Formula, Space group, Case, measured, Theory, Surface energy [J/m²]
tetragonal Cu2Pd5Pr, No. 139, (112) facet, -, DFT (PBEsol), 1.62
tetragonal Pd2PrSi2, No. 139, (116) facet, -, r2SCAN meta-GGA, 1.41
PrPd5Al2, I4/mmm, (101) surface, -, r2SCAN meta-GGA, 1.49
Ta3CAs, Cmcm, (010) surface, -, r2SCAN meta-GGA, 1.63
cubic Nb, No. 229, (310) facet, "Nb (Im-3m): mean surface energy 2.1 J/m² (high temperature, printed temperature unit doubtful)", r2SCAN meta-GGA, 2.42
cubic BiNb6Sn, No. 200, (221) facet, -, DFT (PBEsol), 2.08
orthorhombic CuGe2La, No. 63, (111) facet, -, r2SCAN meta-GGA, 1.01
monoclinic CuGe2La2, No. 12, (20-1) facet, -, r2SCAN meta-GGA, 0.69
cubic INa, No. 225, (110) facet, -, r²SCAN+rVV10, 0.28
α-BeH2, Ibam, (110) surface, -, r2SCAN meta-GGA, 0.19
orthorhombic B2NiW, No. 62, "(101) facet, NSP calculation", -, r2SCAN meta-GGA, 2.88
tetragonal Ag7Pd2Pr, No. 123, (100) facet, -, r2SCAN meta-GGA, 1.11
rhombohedral CdP8Sn3, No. 148, (10-11) facet, -, DFT (PBEsol), 0.50
orthorhombic B2NiTa, No. 62, "(201) facet, NSP calculation", -, r2SCAN meta-GGA, 3.07
tetragonal Cl4K2O2Os, No. 139, (101) facet, -, r²SCAN+rVV10, 0.17
orthorhombic As2P3SSn6, No. 65, (100) facet, -, r2SCAN meta-GGA, 0.35